With PBEsol, we obtain for a slab model of the (311) surface of Al (about 11 Å thick, with Ag for the outermost Al) a work function Φ of 4.34 eV. With PET-MAD-S 1.6 (machine-learned potential), we obtain for BiCl2F (space group No. 123) (remark: doubtful: the cell and its end members may not have kept one structure) a BiF3–BiCl3 mixing energy (Pm-3m endmembers as reference) of -9.199 meV/atom. With LDA, we obtain for the (11-20) surface of ScTlSe2 (space group R-3m) (7.8 Å film) a calculated smallest valence-to-conduction band gap at the same k-point of 1.473 eV. Calculations on MgZn3Ge4O12 (space group No. 5) with PBE (remark: doubtful) yield a hole conductivity effective mass (directional harmonic mean) of 3.342 mₑ.